Simulation summary

When Cd3Hg2Zn3S8 (P3m1) (-3% biaxial strain in the (0001) plane, other dimensions held) is calculated with r²SCAN, the E_strained − E_unstrained is 19.00 meV/atom and the mean in-plane normal stress in the tension-positive convention is -4.629 GPa.
We ran r2SCAN+D3(BJ)-ATM on anatase titania (shear strain of +3% between the [001] and [100] directions) and found that its E_strained − E_unstrained is 1.597 meV/atom and its shear stress τ is 1.508 GPa.
When Ga2Al2N3P (Cmm2) (+0.5% biaxial strain in the (001) plane) is calculated with GGA-PBEsol, the E_strained − E_unstrained is 0.412 meV/atom and the mean in-plane normal stress in the tension-positive convention is 1.062 GPa.
When ZnAlSbTe (R3m) (-2% uniaxial strain along [1-100]) is calculated with r²SCAN, the E_strained − E_unstrained is 2.773 meV/atom and the σ_uniaxial (tensile > 0) is -1.521 GPa.